Crystal	Space group	Case	observed	Functional	Remark	Result
Pd2SrGe2	I4/mmm, #139	-	-	MS2	-	density of states N(E) averaged over approximately E_F ± 0.2 eV 0.538 states/eV per atom
AlGaCr4C2	P-6m2, #187	-	-	DFT (LDA)	-	density of states N(E) averaged over approximately E_F ± 0.2 eV 0.752 states/eV per atom
Ni2RuSi6	P-3m1, #164	-	-	DFT (LDA)	-	density of states N(E) averaged over approximately E_F ± 0.2 eV 0.257 states/eV per atom
GaSbP2	P-4m2, #115	-	-	optB88-vdW	-	density of states N(E) averaged over approximately E_F ± 0.2 eV 0.444 states/eV per atom; ⟨v_F⟩ 4.971 10⁵ m/s
Pt2ThGe2	I4/mmm, #139	-	-	r2SCAN+SOC	-	density of states N(E) averaged over approximately E_F ± 0.2 eV 0.453 states/eV per atom
Ca3SiGe5	R3, #146	-0.8% biaxial strain in the (0001) plane	-	DFT (LDA)	-	density of states N(E) averaged over approximately E_F ± 0.2 eV 0.118 states/eV per atom
ordered Ta0.4Nb0.6C	Immm, #71	-1.5% uniaxial strain along [100]	-	DFT (r2SCAN)	-	density of states N(E) averaged over approximately E_F ± 0.2 eV 0.318 states/eV per atom; strain energy per atom 4.331 meV/atom; σ (uniaxial, tension positive) -8.140 GPa
TiWS3Se	P3m1, #156	at 6 GPa	-	GFN1-xTB (tight binding)	-	density of states N(E) averaged over approximately E_F ± 0.2 eV 0.538 states/eV per atom
TaS2 (tantalum disulphide)	-	2D form	-	DFT (PBEsol)	-	density of states N(E) averaged over approximately E_F ± 0.2 eV 0.731 states/eV per atom; average in-plane Young's modulus of the sheet 107.3 N/m
Cd2MnDy4Li	R-3m, #166	-	-	DFT (PBE)	-	density of states N(E) averaged over approximately E_F ± 0.2 eV 7.946 states/eV per atom; spin polarization around the Fermi energy -91.97 %; maximum atom-resolved spin moment 4.649 Bohr magnetons
VGe2 (vanadium digermanide)	P6_422, #181	on the lattice of VSi2	-	DFT (PBE)	-	density of states N(E) averaged over approximately E_F ± 0.2 eV 0.597 states/eV per atom
Co3PtGe2Si2	Pm, #6	-2% uniaxial strain along [001]	-	WC	-	density of states N(E) averaged over approximately E_F ± 0.2 eV 0.467 states/eV per atom
Pd	Fm-3m	-	shear modulus 43 GPa (polycrystal), Young's modulus 121 GPa (isotropic mean value), C11 224.5 GPa (single crystal), C12 176.1 GPa (fcc, 0 K)	DFT (PBEsol)	-	density of states N(E) averaged over approximately E_F ± 0.2 eV 2.125 states/eV per atom; ⟨v_F⟩ 2.967 10⁵ m/s; polycrystalline shear modulus in the Voigt-Reuss-Hill approximation 54.76 GPa; E_VRH 151.0 GPa; elastic modulus C11 250.1 GPa; elastic modulus C12 186.6 GPa
MoWP2Br2	P-6m2, #187	-	-	DFT (PBEsol)	-	density of states N(E) averaged over approximately E_F ± 0.2 eV 0.973 states/eV per atom
face-centered cubic nickel	-	-	ordered moment 0.6 μB (fcc, for Ni, 0 K, neutron diffraction)	DFT (r2SCAN)	-	density of states N(E) averaged over approximately E_F ± 0.2 eV 1.393 states/eV per atom; ⟨v_F⟩ 3.303 10⁵ m/s; spin polarization around the Fermi energy -79.81 %; maximum atom-resolved spin moment 0.744 Bohr magnetons
Nb2PdS6	-	2D form	-	rev-vdW-DF2	-	density of states N(E) averaged over approximately E_F ± 0.2 eV 0.166 states/eV per atom
RhNb	Pmma, #51	+2% uniaxial strain along [010]	-	DFT (r2SCAN)	-	density of states N(E) averaged over approximately E_F ± 0.2 eV 1.007 states/eV per atom; ⟨v_F⟩ 3.989 10⁵ m/s; strain energy per atom 5.429 meV/atom; σ (uniaxial, tension positive) 5.083 GPa
NiPdFeMn	Pmm2, #25	-	-	DFT (r2SCAN)	-	density of states N(E) averaged over approximately E_F ± 0.2 eV 0.581 states/eV per atom; ⟨v_F⟩ 4.614 10⁵ m/s; spin polarization around the Fermi energy -52.99 %; maximum atom-resolved spin moment 3.772 Bohr magnetons
TaHfGeO6	Imm2, #44	at 5 GPa	-	DFT (r2SCAN)	-	density of states N(E) averaged over approximately E_F ± 0.2 eV 0.092 states/eV per atom
GaPtLi2	F-43m, #216	-	-	rSCAN	-	density of states N(E) averaged over approximately E_F ± 0.2 eV 0.323 states/eV per atom; ⟨v_F⟩ 9.091 10⁵ m/s
MnP-type nickel monogermanide	-	-	-	SCAN	-	density of states N(E) averaged over approximately E_F ± 0.2 eV 0.282 states/eV per atom
Mg2Ni3P	R-3m	+1.5% uniaxial strain along [0001], other dimensions held	-	DFT (PBE)	-	density of states N(E) averaged over approximately E_F ± 0.2 eV 0.528 states/eV per atom; strain energy per atom 2.291 meV/atom; σ (uniaxial, tension positive) 3.890 GPa
NbLiCl3	P6_3/mmc, #194	-	-	revPBE	doubtful	density of states N(E) averaged over approximately E_F ± 0.2 eV 0.475 states/eV per atom
Pd3Pt3CoMn	P-4m2, #115	-	-	DFT (PBEsol)	-	density of states N(E) averaged over approximately E_F ± 0.2 eV 1.329 states/eV per atom; spin polarization around the Fermi energy -34.83 %; maximum atom-resolved spin moment 3.961 Bohr magnetons
ReWSe4	P-6m2, #187	-	-	PBE+D3(BJ)	-	density of states N(E) averaged over approximately E_F ± 0.2 eV 0.560 states/eV per atom
Ni3Pd4	R-3m, #166	+3% biaxial strain in the (0001) plane	-	WC	-	density of states N(E) averaged over approximately E_F ± 0.2 eV 1.595 states/eV per atom; spin polarization around the Fermi energy -73.20 %; maximum atom-resolved spin moment 0.918 Bohr magnetons
cubic perovskite MoBaO3	-	-	-	DFT (PBE)	-	density of states N(E) averaged over approximately E_F ± 0.2 eV 0.396 states/eV per atom
rock-salt zirconium(III) nitride	Fm-3m, #225	-	-	DFT (PBE)	-	density of states N(E) averaged over approximately E_F ± 0.2 eV 0.330 states/eV per atom; ⟨v_F⟩ 10.24 10⁵ m/s
Al3CuPr	I4mm, #107	+2.25% shear strain between [110] and [001]	-	DFT (PBEsol)	-	density of states N(E) averaged over approximately E_F ± 0.2 eV 1.761 states/eV per atom; spin polarization around the Fermi energy 82.24 %; maximum atom-resolved spin moment 1.931 Bohr magnetons; strain energy per atom -0.170 meV/atom; shear stress σ_s 1.421 GPa
V2AlGaO6	R3	-	-	DFT (PBEsol)	-	density of states N(E) averaged over approximately E_F ± 0.2 eV 0.561 states/eV per atom; spin polarization around the Fermi energy 99.94 %; maximum atom-resolved spin moment 1.806 Bohr magnetons
HfTi3N2	Amm2	-	-	DFT (LDA)	-	density of states N(E) averaged over approximately E_F ± 0.2 eV 0.481 states/eV per atom
CrCs2S2	Ibam, #72	-	-	DFT (LDA)	-	density of states N(E) averaged over approximately E_F ± 0.2 eV 0.556 states/eV per atom; spin polarization around the Fermi energy 99.83 %; maximum atom-resolved spin moment 3.099 Bohr magnetons